Simulation summary

Fe on La's site in hexagonal La2O3 (P-3m1) (net spin 4 μB at charge -1 and 3 μB at charge -2) was studied in DD-r2SCAN (remark: it has rearranged away from the named sites; one vibration describes it poorly; from an extrapolated curve; such values missed their lab check), where its electron–phonon coupling strength (Huang–Rhys factor) in charge state -2, from the geometry of charge state -1 equals 68. A C atom (bonded to H and 2 C) of intact adsorbed hexafluoroacetylacetone (enol) on NH-terminated TiN(111) (1 ML of NH on the sites of the next N layer) (coverage 1.08 × 10¹⁴ cm⁻²) was studied in r2SCAN on r2SCAN+rVV10 geometries (remark: an idealized termination; a bond of the surface opens), where its ground-state Bader charge of C equals 0.06 e, its Q_Bader of C (final state, incl. core-hole charge) equals -1.25 e and its change in adsorbate Bader electron population from the ground state to the core-hole state (overestimates electron transfer) equals 0.68. Within DD-PBE0 on HSE06 geometries, O-site Te in monoclinic Ga2O3 (charge +1, spin 1/2, on the O site with 3 Ga at a mean 1.91 Å, about Cs symmetry, nucleus: Ga with 5 O at 1.90 to 2.14 Å and 1 Te at 2.53 Å, 2.53 Å from the atom with the most spin, mean of 2 alike) (remark: this charge is never the stable one; the isotropic part lacks core polarization) is found to have a ⁶⁹Ga isotropic hyperfine coupling of 23.5 MHz and a ⁶⁹Ga anisotropic hyperfine parameter b (A∥ = a + 2b) of 4.49 MHz. A surface Cu atom (bonded to O; 1.1 Å below the adsorbate-free surface's top heavy atom; one of 4 alike) beside reacted SiHMe3 (split into C3H9Si (on O) and OH (with O from the slab, with no bond to the surface)) on bare Cu2O(111) (coverage 0.81 per nm²) was studied in r2SCAN on r2SCAN+rVV10 geometries (remark: another termination may be more stable; the surface is metastable, as it has a lower form; includes a rearrangement of the slab; other products may be lower), where its ground-state Bader charge of Cu equals 0.25 e, its Q_Bader of Cu (final state, incl. core-hole charge) equals 0.77 e and its full span of initial-state Cu 2p3/2 XPS shifts within the set of like atoms (highest − lowest) equals 0.11 eV. Within optB86b-vdW on r2SCAN geometries, vacancy-mediated Al self-diffusion in Ru2Al3 (I4/mmm) (self-diffusion, rich conditions limited only by precipitation of the pure elements or spontaneous vacancies, not by secondary compounds) (remark: the same calculation in r2SCAN missed its lab check; an upper bound; diffusion in real samples may be far faster) is found to have an Ea for diffusion, equilibrium cv, Ru-rich of 2.64 eV and an Ea for diffusion, equilibrium cv, Al-rich of 3.75 eV. Within LAK on r2SCAN geometries, an O atom (bonded to 3 In; to 3 In and 1 Ga without the defect; 2.68 Å from the defect) at an O vacancy (charge +2; the missing O was bonded to 4 In; nearest metals In at 2.2 Å, In at 2.6 Å, In at 2.7 Å, In at 3.1 Å and In at 3.6 Å) in amorphous InGaZnO_x (In/Ga/Zn molar ratio 3/1/1) (remark: such values missed their lab check; a learned potential made the glass) is found to have a ¹⁷O quadrupole coupling C_Q (eQV_zz/h) of 3.77 MHz. Within RPBE at r2SCAN's lattice, the N-Sn pair (N_O–Sn_Zn) in ZnO (charge state +1, Cs symmetry) is found to have an interatomic distance d_N–Zn from the defect N, averaged over 3 adjacent Zn atoms of 1.959 Å. the reaction NiCp(NO)* → Ni(Cp)* + NO* on Ni-terminated δ-Ni2Si(100) (axes b < a < c) precovered with 3.8 Cl per nm² (surface cell area 1.05 nm²) was studied in harmonic transition-state theory on rev-vdW-DF2 (remark: this method missed its lab check on clean surfaces' barriers; the layer rearranges into a higher form than its reference, and a lower one may exist; may be too fast, as any rise to the separated fragments isn't counted), where its base-10 logarithm of the reaction probability per incident gas molecule at 300 °C, if not blocked by the layer equals 0.0. Within HSE06 on r2SCAN geometries, a Zn atom (bonded to 4 O; 2.66 Å from the defect) at interstitial H (charge -1; as a hydroxyl; nearest metals Ga at 2.3 Å, Zn at 2.4 Å, Zn at 2.6 Å, Zn at 2.7 Å and Zn at 2.9 Å) in amorphous Ga-Zn oxide (Ga:Zn = 1:1) (remark: such values missed their lab check; a learned potential made the glass; metals trap two of the electrons) is found to have a ⁶⁷Zn quadrupolar coupling constant C_Q of 31.5 MHz. Within rev-vdW-DF2//r2SCAN+rVV10, the reaction Ge2H6(g) → Ge2H5* + H* (dissociative adsorption) at the two atoms of one dimer (bare Ge and bare Ge) on otherwise Cl-terminated Ge(001)-(2×1) (2.56 nm² surface cell) (remark: not checked against measurements) is found to have a ΔE_ads before reaction (negative if bound) of -0.79 eV and a product energy referenced to the separated reactants of -1.54 eV. Within r2SCAN+rVV10, the etch step *In + *OH + HBr(g) → *In-Br + H2O(g) (HBr turning OH into H2O) on hydroxylated bixbyite-type In2O3(111), 3.4 bridging OH/nm² (1.78 nm² surface cell) (remark: not checked against measurements; a better way to the gas may need less) is found to have a desorption energy of the gas-phase product of 1.05 eV. The In interstitial in TiSi (Pnma) was studied in PBEsol on r2SCAN geometries (remark: not checked against measurements; it pushes an atom of Si off its site), where its dissolution energy of In, referenced to bulk In equals 5.69 eV. a shorted capacitor of monoclinic (P21/c) ZrO2 (001) between Rh(110) electrodes (8 cation planes thick, clamped to the polar phase's lattice, twofold axis a along the polar phase's long axis, fcc Rh strained to fit the film, abrupt single-domain model) was studied in PBEsol with a finer k-mesh on r2SCAN+rVV10 geometries (remark: not checked against measurements), where its total energy of the capacitor minus that of its polar-film counterpart equals -45 meV per formula unit. Within r2SCAN, W at the Σ9 (114)[1-10] symmetric tilt grain boundary in fcc Ir (substituting for Ir 1.8 Å from the boundary plane, one solute atom per 1.25 nm²) (remark: this method missed its lab check) is found to have a dopant or impurity segregation energy, bulk Ir substitutional site as zero (negative if trapped) of 0.00 eV. Ru diffusing by the vacancy mechanism in IrAl (Pm-3m) (occupying the Ir lattice site, associated with a missing Ir atom) was studied in r2SCAN, where its QB(Ru, TS) from Bader charge analysis equals -1.95 e, its magnetic moment of Ru at the transition state equals 0 μ_B, its defect relaxation volume in the saddle-point configuration equals 1.4 Å3, its closest Ru-Al contact in the saddle-point configuration equals 2.54 Å and its closest Ru-Ir contact in the saddle-point configuration equals 2.93 Å. Within r2SCAN, cubic SrTiO3 (Pm-3m) doped with Ta on 12.5% of the Ti sites (2.1×10²¹ cm⁻³) (neutral dopants arranged periodically, fixed undoped r2SCAN cell, without spin-orbit interaction) (remark: not checked against measurements; forms that distort the whole host were lower) is found to have a free electrons per dopant of 1.